Simulation summary

bare Mo(110), MoO2Cl2 adsorbed on a full inhibitor layer of ethanethiol (bound by EtSH → C2H5S* + ½ H2; 5.9 per nm²), 1.54 nm² cell by r2SCAN+rVV10 (remark: it binds more strongly between the inhibitors; the adsorbed precursor is ionized, so this holds only at about one per cell) => d(Mo_mol···H_inh), shortest 2.86 Å, z-position of the precursor Mo relative to the top heavy atom of the undisturbed layer 2.2 Å, adsorbate net charge from Bader analysis -0.70 e